Te substituting for Mg in MgTa2O6 (P42/mnm) (1 in 4) was studied in HLE16, where its M_tot per cell equals 1.996 μ_B and its highest spin moment of any atom equals 0.596 μ_B.

A substitutional In impurity at the Si site in beta-strontium orthosilicate (P21/c) (sublattice concentration 1/4) was studied in PBEsol+D3, where its M_tot per cell equals 1 μ_B and its highest spin moment of any atom equals 0.466 μ_B.

Within DFT-LDA, a substitutional Ga impurity at the Zn site (site 1 of 3) in Cd2HgZn3S6 (P3m1) (sublattice concentration 1/12) (remark: doubtful) is found to have a M_tot per cell of 0.474 μ_B and a highest spin moment of any atom of 0.100 μ_B.

A neutral Li-on-Hf antisite in Cs2Li2HfSe4 (C222) (periodic cell with 36 atoms) was studied in BLYP (remark: doubtful: the moment doesn't fit the electron count, so bands are partly filled on this k-mesh), where its M_tot per cell equals 2.523 μ_B and its highest spin moment of any atom equals 0.602 μ_B.

P substituting for Ge in SrMgGe (Pnma) (1 in 8) was studied in optB86b-vdW (remark: doubtful), where its M_tot per cell equals 0.105 μ_B and its highest spin moment of any atom equals 0.003 μ_B.

Within DFT (r2SCAN), a substitutional vanadium impurity at the Mo site (site 3 of 3) in a sheet of ordered W0.4Mo0.6S0.4Se1.6 (sublattice concentration 1/6) (remark: doubtful) is found to have a M_tot per cell of 1 μ_B.

A substitutional O impurity at the F site in ZnReF6 (R-3) (16.7% O doping) was studied in SCAN, where its M_tot per cell equals 2 μ_B and its highest spin moment of any atom equals 1.604 μ_B.

Within r2SCAN+rVV10, a neutral vacant Rh site in Rb2LiRhH6 (P-3m1) (periodic cell with 60 atoms) is found to have a M_tot per cell of 3 μ_B and a highest spin moment of any atom of 0.339 μ_B.

Within DFT (r2SCAN), a neutral Ga vacancy (site 3 of 5) in Ga7AlP8 (Pm) (32-atom cell) (remark: doubtful: the moment doesn't fit the electron count, so bands are partly filled on this k-mesh) is found to have a M_tot per cell of 2.852 μ_B and a highest spin moment of any atom of 0.377 μ_B.

Within DFT (r2SCAN), a neutral Zn vacancy (next to 1 As and 3 Br) in Zn3AsBr2I (Pm) (28-atom cell) (remark: doubtful: the moment doesn't fit the electron count, so bands are partly filled on this k-mesh) is found to have a M_tot per cell of 1.63 μ_B and a highest spin moment of any atom of 0.499 μ_B.

A substitutional Y impurity at the Sr site in BaSr2AlO4F (I4/mcm) (sublattice concentration 1/8) was studied in DFT (PBEsol) (remark: doubtful: the moment doesn't fit the electron count, so bands are partly filled on this k-mesh), where its M_tot per cell equals 0.651 μ_B and its highest spin moment of any atom equals 0.125 μ_B.

Within DFT-LDA, a substitutional Br impurity at the S site (site 3 of 3) in MgLa3AlS7 (P63) (sublattice concentration 1/14) (remark: doubtful) is found to have a M_tot per cell of 0.198 μ_B and a highest spin moment of any atom of 0.049 μ_B.

A neutral In interstitial in CuIn4MnSe8 (R3m) (28-atom cell) was studied in HSE12s, where its M_tot per cell equals 9.595 μ_B and its highest spin moment of any atom equals 4.558 μ_B.

Within DFT (PBEsol), a substitutional Bi impurity at the Se site in CuGa2AsSe2 (I-4m2) (sublattice concentration 1/10) (remark: doubtful: the moment doesn't fit the electron count, so bands are partly filled on this k-mesh) is found to have a M_tot per cell of 0.529 μ_B and a highest spin moment of any atom of 0.079 μ_B.

A neutral O vacancy (site 2 of 6) in Ta2NbVO10 (Amm2) (28-atom cell) was studied in DFT (r2SCAN), where its M_tot per cell equals 2 μ_B and its highest spin moment of any atom equals 0.778 μ_B.

A neutral vacant Sc site in Sc2MnTeO8 (Cmmm) (periodic cell with 24 atoms) was studied in AK13, where its M_tot per cell equals 3 μ_B and its highest spin moment of any atom equals 2.647 μ_B.

Within LDA+U, S substituting for O in CaCu3Sn4O12 (Im-3) (1 in 24) is found to have a M_tot per cell of 6 μ_B and a highest spin moment of any atom of 0.636 μ_B.

Within hybrid DFT (HSE06), a substitutional S impurity at the N site in Mn7PdN2 (P4/mmm) (sublattice concentration 1/8) (remark: doubtful) is found to have a M_tot per cell of 107.7 μ_B.

A substitutional C impurity at the N site (site 1 of 4) in ordered Sc0.125In0.875N (C2/m) (sublattice concentration 1/16) was studied in DFT (r2SCAN) (remark: doubtful), where its M_tot per cell equals 0.272 μ_B and its highest spin moment of any atom equals 0.096 μ_B.

A substitutional Se impurity at the N site (site 2 of 3) in α-triphosphorus pentanitride (C2/c) (sublattice concentration 1/20) was studied in DFT (PBEsol), where its M_tot per cell equals 1 μ_B and its highest spin moment of any atom equals 0.089 μ_B.

Te substituting for I (site 2 of 2) in a sheet of Bi2SSeI2 (1 in 12) was studied in DFT (PBEsol), where its M_tot per cell equals 0.996 μ_B and its highest spin moment of any atom equals 0.231 μ_B.

Within DFT-LDA, a substitutional As impurity at the Cd site in stannite Cu2CdSiTe4 (I-42m) (sublattice concentration 1/4) (remark: doubtful) is found to have a M_tot per cell of 0.000 μ_B and a highest spin moment of any atom of 0.000 μ_B.

Within rMS-RPBEl, As substituting for O (3-fold site) in cotunnite HfO2 (Pnma) (1 in 16) is found to have a M_tot per cell of 0.998 μ_B and a highest spin moment of any atom of 0.289 μ_B.

Within BEEF-vdW, S substituting for O in LiLa2FeO6 (R-3) (16.7% S) (remark: not the ground state) is found to have a M_tot per cell of 3 μ_B and a highest spin moment of any atom of 2.382 μ_B.

Within DFT (r2SCAN), a substitutional Ti impurity at the Bi site in α-bismuth selenide (sublattice concentration 1/14) is found to have a M_tot per cell of 0.991 μ_B and a highest spin moment of any atom of 0.873 μ_B.

Within mTASK, F substituting for O (site 5 of 12) in RbHSeO4 (P1) (4.17% F) is found to have a M_tot per cell of 1.003 μ_B and a highest spin moment of any atom of 0.243 μ_B.

Within AM05, a substitutional Cl impurity at the F site (next to 1 Fe and 2 Mg) in MgFeF4 (C2/c) (sublattice concentration 1/16) is found to have a M_tot per cell of 16 μ_B and a highest spin moment of any atom of 3.350 μ_B.

A substitutional Nb impurity at the Ga site in digallium pentatelluride (I4/m) (25% Nb doping) was studied in DFT (PBEsol) (remark: doubtful), where its M_tot per cell equals 0.445 μ_B and its highest spin moment of any atom equals 0.314 μ_B.

A neutral vacant Si site (site 2 of 5) in GeSi5 (Cc) (periodic cell with 72 atoms) was studied in DFT (PBEsol) (remark: doubtful), where its M_tot per cell equals 0.500 μ_B and its highest spin moment of any atom equals 0.087 μ_B.

N substituting for O (site 4 of 4) in MgMn4O8 (C2) (1 in 16) was studied in LDA+U, where its M_tot per cell equals 1 μ_B and its highest spin moment of any atom equals 3.682 μ_B.

A neutral P-on-Hg antisite in Cs4HgP2 (R-3m) (periodic cell with 28 atoms) was studied in DFT-LDA, where its M_tot per cell equals 0.994 μ_B and its highest spin moment of any atom equals 0.326 μ_B.

Neutral interstitial Al in La2ScAlO6 (R3) (periodic cell with 30 atoms) was studied in DFT (r2SCAN) (remark: doubtful), where its M_tot per cell equals 0.281 μ_B and its highest spin moment of any atom equals 0.071 μ_B.